When (1,3-cyclohexadiene)(p-cymene)ruthenium adsorbed on methylated a-SiO2 representing SiOCH, with surface densities of 2.8 nm⁻² for Si-CH3 and 1.4 nm⁻² for OH (surface cell area 1.45 nm²) is calculated with rev-vdW-DF2//r2SCAN+rVV10 (remark: not checked against measurements; one patch of a glass that a learned potential made; the slab may have a lower form), the ΔE_ads for the molecularly adsorbed state (negative = stable) is -0.79 eV.

When the reaction [La(H2O)9]³⁺ + C6H4O2²⁻ ⇌ [La(C6H4O2)(H2O)7]⁺ + 2 H2O in aqueous solution (ligand, in any protonation state: catecholate) is calculated with LC-ωPBE-D3(BJ)/SMD//B3LYP-D4 with no outer waters (remark: the same calculation in ωB97M-V/SMD missed its lab check; the method's mean absolute error on like measurements is 8.8 log units), the log10 of the association constant at 25 °C is 20.5.

We ran ωB97M-V/C-PCM//B3LYP-D4 on the aqueous cleavage of the Si-O bond of Si(OSiH3)2(CH3)-OSiH3 (a cluster model of a low-k organosilicate) by water (helped by ethylenediamine) (3 further explicit waters, etchant at 1 mol/L, an alternative to the lowest path found, associative path) (remark: this method missed its lab check) and found that its overall free-energy barrier ΔG‡ (25 °C, largest climb from the reactants or any earlier minimum) is 67.9 kJ mol⁻¹.

We ran r2SCAN+rVV10//rev-vdW-DF2 on the reaction CH2CH* → C2H2* + H* on Al/Rh-terminated RhAl(110) (remark: not checked against measurements) and found that its energy of reaction with all species adsorbed separately is -0.52 eV.